Computed values

Calculations on layered hexagonal (held flat) AlN with Sr on 12.5% of the cation sites and Si on 12.5% of the cation sites (stress-free, one quasi-random Al36Sr6Si6N48 cell) with HSE06 on r2SCAN+rVV10 geometries (remark: this method missed its lab check) yield a theoretical E_gap (counting any defect levels) of 3.20 eV.

With LDA, we obtain for MgO:Be (rock salt, 6 Be_Mg in 16 f.u.) (one special quasirandom structure, stress-free, space group P1) (remark: not checked against measurements; the rock-salt cell is probably only metastable; the rock-salt cell is far from its ideal form) a theoretical E_gap of 3.75 eV.

With r2SCAN+rVV10, we obtain for perovskite BaZrO3 with 2 Nb for Zr and 1 Ba vacancy in 8 formula units (lowest arrangement found, stress-free, space group R-3m) (remark: not checked against measurements) a theoretical E_gap of 3.21 eV.

With HSE06 on r2SCAN+rVV10 geometries, we obtain for C/O co-substituted wurtzite-type Al0.67Sc0.33N with anion fractions x_C = 2.08% and x_O = 2.08% (0 GPa, one Al32Sc16CN46O quasirandom supercell, lowest of the unconstrained ferroelectric switching paths found, 48 formula units) a theoretical E_gap (at the transition state) of 3.68 eV.